{"compound": "Ca2Cu3Ga5", "space_group": "Ibam", "method": "r²SCAN", "Cu 3d electron count per atom (filled states)": 9.7, "DOS-weighted average of E − EF over occupied Cu 3d states [eV]": -3.36, "Ga 4s electron count per atom (filled states)": 1.3, "DOS-weighted average of E − EF over occupied Ga 4s states [eV]": -6.34, "Ga 4p electron count per atom (filled states)": 2.6, "DOS-weighted average of E − EF over occupied Ga 4p states [eV]": -2.90}
{"compound": "Cd2SbAt", "space_group": "I-42d", "method": "r2SCAN+rVV10", "Cd 4d electron count per atom (filled states)": 10, "band center ε_4d − E_VBM of occupied Cd states [eV]": -8.37, "Sb 5s electron count per atom (filled states)": 1.8, "band center ε_5s − E_VBM of occupied Sb states [eV]": -8.57, "Sb 5p electron count per atom (filled states)": 4.5, "band center ε_5p − E_VBM of occupied Sb states [eV]": -1.38}
{"compound": "Ca3ThPu2N6", "space_group": "C2/m", "method": "r²SCAN", "Th 6d electron count per atom (filled states)": 1.8, "band center ε_6d − E_VBM of occupied Th states [eV]": -2.84, "Th 5f electron count per atom (filled states)": 0.6, "band center ε_5f − E_VBM of occupied Th states [eV]": -2.04, "Pu 6d electron count per atom (filled states)": 1.7, "band center ε_6d − E_VBM of occupied Pu states [eV]": -2.96}
{"compound": "AuSiAs", "space_group": "C2", "method": "r²SCAN", "As 4p electron count per atom (filled states)": 3.5, "band center ε_4p − E_VBM of occupied As states [eV]": -3.61}
{"compound": "BaLaAlO4", "space_group": "P212121", "method": "r²SCAN", "Ba 5p electron count per atom (filled states)": 5.9, "band center ε_5p − E_VBM of occupied Ba states [eV]": -10.52, "La 5d electron count per atom (filled states)": 1.2, "band center ε_5d − E_VBM of occupied La states [eV]": -2.09, "La 4f electron count per atom (filled states)": 0.2, "band center ε_4f − E_VBM of occupied La states [eV]": -1.21}
{"compound": "BaGa3Cr9O19", "space_group": "P63mc", "method": "r2SCAN+U", "Cr 3d electron count per atom (filled states)": 4.1, "band center ε_3d − E_VBM of occupied Cr states [eV]": -2.74, "O 2p electron count per atom (filled states)": 5.0, "band center ε_2p − E_VBM of occupied O states [eV]": -4.16}
{"compound": "CdNiPuO6", "space_group": "C2/c", "method": "r2SCAN+U", "Pu 5f electron count per atom (filled states)": 4.7, "band center ε_5f − E_VBM of occupied Pu states [eV]": -2.12, "O 2p electron count per atom (filled states)": 4.6, "band center ε_2p − E_VBM of occupied O states [eV]": -2.66}
{"compound": "FeRuIrAl", "space_group": "F-43m", "method": "r²SCAN", "Fe 3d electron count per atom (filled states)": 6.4, "DOS-weighted average of E − EF over occupied Fe 3d states [eV]": -3.62, "Ru 4d electron count per atom (filled states)": 7.6, "DOS-weighted average of E − EF over occupied Ru 4d states [eV]": -2.35, "Ir 5d electron count per atom (filled states)": 8.1, "DOS-weighted average of E − EF over occupied Ir 5d states [eV]": -3.16}
{"compound": "AcAg5S4", "space_group": "P-1", "method": "r²SCAN", "Ag 4d electron count per atom (filled states)": 9.8, "band center ε_4d − E_VBM of occupied Ag states [eV]": -3.81, "Ac 6d electron count per atom (filled states)": 1.8, "Ac 5f electron count per atom (filled states)": 0.5, "band center ε_5f − E_VBM of occupied Ac states [eV]": -2.42, "S 3p electron count per atom (filled states)": 4.8}
{"compound": "YRuGa2", "space_group": "P21/m", "method": "r²SCAN", "Ga 4p electron count per atom (filled states)": 2.1, "DOS-weighted average of E − EF over occupied Ga 4p states [eV]": -2.93}
{"compound": "Ag3SnP7", "space_group": "P21/m", "method": "r²SCAN", "Ag 4d electron count per atom (filled states)": 9.8, "band center ε_4d − E_VBM of occupied Ag states [eV]": -4.71, "Sn 5s electron count per atom (filled states)": 1.5, "band center ε_5s − E_VBM of occupied Sn states [eV]": -7.59, "Sn 5p electron count per atom (filled states)": 2.5, "band center ε_5p − E_VBM of occupied Sn states [eV]": -3.86}
{"compound": "Yb3AuO6", "space_group": "P-1", "method": "r²SCAN", "O 2p electron count per atom (filled states)": 4.9, "band center ε_2p − E_VBM of occupied O states [eV]": -2.74}
{"compound": "Y2FeIr4B4", "space_group": "Fmmm", "method": "r²SCAN", "B 2p electron count per atom (filled states)": 2.5, "DOS-weighted average of E − EF over occupied B 2p states [eV]": -4.48}
{"compound": "Ba2GaSn2", "space_group": "Amm2", "method": "r²SCAN", "Ba 5p electron count per atom (filled states)": 6.0, "DOS-weighted average of E − EF over occupied Ba 5p states [eV]": -13.89, "Ga 4s electron count per atom (filled states)": 1.3, "DOS-weighted average of E − EF over occupied Ga 4s states [eV]": -6.20, "Ga 4p electron count per atom (filled states)": 2.5, "DOS-weighted average of E − EF over occupied Ga 4p states [eV]": -2.48}
{"compound": "KAg2(SeO3)2", "space_group": "P-1", "method": "r²SCAN", "K 3p electron count per atom (filled states)": 6.0, "band center ε_3p − E_VBM of occupied K states [eV]": -12.42, "Ag 4d electron count per atom (filled states)": 9.7, "band center ε_4d − E_VBM of occupied Ag states [eV]": -2.39, "Se 4p electron count per atom (filled states)": 2.1, "band center ε_4p − E_VBM of occupied Se states [eV]": -5.21}
{"compound": "GdMgB5O10", "space_group": "P21/c", "method": "r²SCAN", "Gd 5d electron count per atom (filled states)": 1.1, "band center ε_5d − E_VBM of occupied Gd states [eV]": -2.83, "Gd 4f electron count per atom (filled states)": 7.1, "band center ε_4f − E_VBM of occupied Gd states [eV]": -2.38, "B 2p electron count per atom (filled states)": 1.1, "band center ε_2p − E_VBM of occupied B states [eV]": -5.12}
{"compound": "Sr4Hf3ZrO12", "space_group": "P-1", "method": "r²SCAN", "Hf 5d electron count per atom (filled states)": 1.8, "band center ε_5d − E_VBM of occupied Hf states [eV]": -2.61, "Zr 4d electron count per atom (filled states)": 1.8, "band center ε_4d − E_VBM of occupied Zr states [eV]": -2.62, "O 2p electron count per atom (filled states)": 5.1, "band center ε_2p − E_VBM of occupied O states [eV]": -1.56}
{"compound": "C13H13ClN2O3", "space_group": "P21", "method": "r2SCAN+rVV10", "N 2p electron count per atom (filled states)": 3.8, "band center ε_2p − E_VBM of occupied N states [eV]": -6.09, "Cl 3p electron count per atom (filled states)": 5.1, "band center ε_3p − E_VBM of occupied Cl states [eV]": -3.38}
{"compound": "C8H3Cl2CuNO4", "space_group": "P21/c", "method": "r2SCAN+rVV10", "N 2p electron count per atom (filled states)": 3.7, "band center ε_2p − E_VBM of occupied N states [eV]": -3.97, "H 1s electron count per atom (filled states)": 0.6, "band center ε_1s − E_VBM of occupied H states [eV]": -5.46, "Cl 3p electron count per atom (filled states)": 5.0, "band center ε_3p − E_VBM of occupied Cl states [eV]": -3.41}
{"compound": "La5PtSe4", "space_group": "I4/mmm", "method": "r2SCAN+rVV10", "Se 4p electron count per atom (filled states)": 4.4, "DOS-weighted average of E − EF over occupied Se 4p states [eV]": -4.36}
{"compound": "IrPtZn2", "space_group": "P4/mmm", "method": "r²SCAN", "Ir 5d electron count per atom (filled states)": 8.5, "DOS-weighted average of E − EF over occupied Ir 5d states [eV]": -2.33, "Pt 5d electron count per atom (filled states)": 9.3, "DOS-weighted average of E − EF over occupied Pt 5d states [eV]": -3.29, "Zn 3d electron count per atom (filled states)": 10, "DOS-weighted average of E − EF over occupied Zn 3d states [eV]": -7.05}
{"compound": "LaZnGeBr", "space_group": "R-3m", "method": "r2SCAN+rVV10", "La 5d electron count per atom (filled states)": 2.0, "band center ε_5d − E_VBM of occupied La states [eV]": -2.90, "La 4f electron count per atom (filled states)": 0.2, "band center ε_4f − E_VBM of occupied La states [eV]": -1.79, "Zn 3d electron count per atom (filled states)": 10, "band center ε_3d − E_VBM of occupied Zn states [eV]": -6.96}
{"compound": "Mn4GaAlC2", "space_group": "P-6m2", "method": "r²SCAN", "Al 3p electron count per atom (filled states)": 2.4, "DOS-weighted average of E − EF over occupied Al 3p states [eV]": -3.79, "C 2p electron count per atom (filled states)": 3.4, "DOS-weighted average of E − EF over occupied C 2p states [eV]": -5.30}
{"compound": "KPuBr6", "space_group": "R-3", "method": "r2SCAN+U", "K 3p electron count per atom (filled states)": 6.0, "band center ε_3p − E_VBM of occupied K states [eV]": -12.07, "Pu 6d electron count per atom (filled states)": 2.5, "Pu 5f electron count per atom (filled states)": 4.9, "band center ε_5f − E_VBM of occupied Pu states [eV]": -1.75, "Br 4p electron count per atom (filled states)": 5.2}